First-principles data

PBEsol run on N4Pb3SiTi8 (R-3m) finished: speed of sound (shear waves, polycrystal) = 2.808 km s⁻¹, ΘD (elastic) = 385.0 K
MACE-MPA-0 (machine-learned potential) run on As2BaCu2O2Sr3 (Pm) finished: speed of sound (shear waves, polycrystal) = 2.413 km s⁻¹, ΘD (elastic) = 283.2 K
EAM (force field) run on Co3Cu6NiPt2 (Cm) finished: speed of sound (shear waves, polycrystal) = 2.178 km s⁻¹, ΘD (elastic) = 321.6 K
MACE-MPA-0 (machine-learned potential) run on Ba4Cu2HgO8Zn (I4/mmm) finished: speed of sound (shear waves, polycrystal) = 2.011 km s⁻¹, ΘD (elastic) = 253.8 K
PET-OMat-S (machine-learned potential) run on PdPt3Sc2Zn3 (Cm) finished: speed of sound (shear waves, polycrystal) = 2.001 km s⁻¹, ΘD (elastic) = 265.9 K
MACE-MPA-0 (machine-learned potential) run on CaCu3Ge3O12Si (R-3) finished: speed of sound (shear waves, polycrystal) = 4.484 km s⁻¹, ΘD (elastic) = 698.2 K
MACE-MPA-0 (machine-learned potential) run on AlIn3Zr8 (Imm2) finished: speed of sound (shear waves, polycrystal) = 2.647 km s⁻¹, ΘD (elastic) = 314.4 K
MACE-MPA-0 (machine-learned potential) run on Hf4Zr3TiO4 (Cm) finished: speed of sound (shear waves, polycrystal) = 2.605 km s⁻¹, ΘD (elastic) = 349.7 K
MACE-MPA-0 (machine-learned potential) run on TaW3N4 (C2) finished: speed of sound (shear waves, polycrystal) = 2.865 km s⁻¹, ΘD (elastic) = 439.5 K
PBEsol run on CsK3Na4Se2Te2 (I4mm) finished: speed of sound (shear waves, polycrystal) = 1.763 km s⁻¹, ΘD (elastic) = 183.5 K
PBEsol run on CrRh4 (I4/m) finished: speed of sound (shear waves, polycrystal) = 3.699 km s⁻¹, ΘD (elastic) = 517.4 K
MACE-MPA-0+D3(BJ) (machine-learned potential) run on Br3IK2Pt (Amm2) finished: speed of sound (shear waves, polycrystal) = 1.302 km s⁻¹, ΘD (elastic) = 131.3 K
PBEsol run on AlAsGa2S2Te (Cm) finished: speed of sound (shear waves, polycrystal) = 2.366 km s⁻¹, ΘD (elastic) = 272.4 K
SevenNet-l3i5 (machine-learned potential) run on Cs2K2SnGeF12 (C2) finished: speed of sound (shear waves, polycrystal) = 1.500 km s⁻¹, ΘD (elastic) = 175.5 K
PET-OMAD-S (machine-learned potential) run on As6GeMg4P2Si3 (P1) finished: speed of sound (shear waves, polycrystal) = 2.695 km s⁻¹, ΘD (elastic) = 316.2 K
MACE-MPA-0 (machine-learned potential) run on CrIr2Ru3 (Amm2) finished: speed of sound (shear waves, polycrystal) = 3.596 km s⁻¹, ΘD (elastic) = 496.1 K